Calculated properties

r2SCAN meta-GGA predicts that monoclinic Y₂NiSi (P2₁/m) has an enthalpy of formation of -0.67 eV per atom.

r2SCAN meta-GGA predicts that Li2Zn2W2O9 (P21/c) (no spin) has an enthalpy of formation of -2.19 eV per atom.

r2SCAN+U predicts that Li2NiSn3O8 (R-3m) has an enthalpy of formation of -1.93 eV per atom.

r2SCAN meta-GGA predicts that V6FeNi (Pm-3) has an enthalpy of formation of -0.13 eV per atom.

r2SCAN meta-GGA gives Fe8HfSe15 (P1) an enthalpy of formation of -0.33 eV per atom.

r2SCAN meta-GGA predicts that hexagonal Hf₃Zr₂Ge₃ (P6₃/mcm) has an enthalpy of formation of -0.79 eV per atom.

r2SCAN meta-GGA gives tetragonal Y₄HfN₄ (I4/m) an enthalpy of formation of -1.68 eV per atom.

r2SCAN meta-GGA predicts that orthorhombic Ca₃Ir (Pnma) has an enthalpy of formation of -0.33 eV per atom.

r2SCAN meta-GGA gives triclinic Sr₇CoRh₈Te₈O₄₈ (P1) an enthalpy of formation of -1.52 eV per atom.

r2SCAN+rVV10 gives cubic Ga₃AlSb₄ (P4̄3m) an enthalpy of formation of -0.21 eV per atom.

r2SCAN0 predicts that tetragonal Hf₇Sn₈OsF₄₈ (I4/mmm) has an enthalpy of formation of -3.28 eV per atom.

HSE06 hybrid DFT predicts that monoclinic Bi₄CrSi₅O₁₈ (Pm) has an enthalpy of formation of -2.19 eV per atom.